DFT results

| Compound | Symmetry | System | Theory | Remark | Result |
|---|---|---|---|---|---|
| ScIn2CrO6 (scandium indium chromium oxide) | No. 146 | 600 K | r2SCAN+U | - | wavenumber below which vibrational modes carry 50% of the heat current 68 1/cm; wavenumber below which vibrational modes carry 90% of the heat current 151 1/cm |
| BaSrMgTeO6 | F-43m | - | r²SCAN | - | ⟨ε_static⟩ 17.3; mean polar phonon frequency 55 meV; average phonon energy 41 meV |
| Th-Pt compound ThPt | No. 63 | - | r²SCAN | - | a-axis plasma energy 5.3 eV; plasma frequency along the b axis 4.8 eV; plasma frequency ωp along c 5.3 eV |
| AgCrO4 | Cmcm | - | r²SCAN | has imaginary modes | most imaginary phonon frequency -161 1/cm |
| Sr7H12Br2 | P-6 | - | r²SCAN | - | Δa/a (%) per 1% ΔV/V 0.35; linear strain along c (%) per 1% increase in volume 0.29 |
| RbAu(IO3)4 | C2 | at 300 K | r²SCAN | - | cutoff frequency for 50% of the phonon heat transport in 100 nm grains 33 1/cm; cutoff frequency for 90% of the phonon heat transport in 100 nm grains 220 1/cm |
| Ba2La2Se5 (barium lanthanum selenide) | No. 64 | - | r2SCAN+rVV10 | - | V/N 30.2 Å^3/atom |
| SrAuSi3 | I4mm | - | r²SCAN | - | Sr phonon band center 113 1/cm; Au phonon band center 93 1/cm; Si phonon band center 250 1/cm |
| indium(II) selenide (InSe) | No. 58 | - | r2SCAN+rVV10 | - | mean onsite force constant of the indium atoms 107 N/m; mean onsite force constant of the selenium atoms 107 N/m |
| Ca2ScAlSe5 | Cmc21 | - | r²SCAN | - | k²_max (thickness-shear mode) 4.2 %; largest effective transverse piezoelectric coefficient of a clamped film 0.43 C m⁻²; largest energy harvesting figure of merit e31,f²/ε 1.0 GPa |
| La2HfO5 (lanthanum hafnium oxide) | No. 62 | - | r²SCAN | - | La phonon band center 132 1/cm; Hf phonon band center 160 1/cm; O phonon band center 379 1/cm |
| double perovskite bismuth iron chromium oxide | - | 300 K | r2SCAN+U | - | lattice contribution to the thermal conductivity 3.6 W m⁻¹ K⁻¹; lattice thermal conductivity κl in the absence of isotopic disorder 3.6 W m⁻¹ K⁻¹; lattice thermal conductivity at a grain size of 100 nm 2.4 W m⁻¹ K⁻¹; lattice thermal diffusivity αL 1.3 mm²/s; CV/V 2.75 MJ/(m³ K); mode-heat-capacity-weighted average anharmonic linewidth as a percentage of frequency 4.2 |